Computed values

[r²SCAN+rVV10] freestanding (110)-oriented monoclinic Hf0.5Zr0.5O2 (P21/c) thin film with a thickness of 8 cation layers, hafnium and zirconium occupying alternate planes, 3 HCl added to each face of the 38 Å² cell (remark: not checked against measurements; sensitive to the arrangement of H): mean bond length in cation plane 7 from the higher-E_vac surface = 2.158 angstrom, mean bond length in cation plane 8 from the higher-E_vac surface = 2.209 angstrom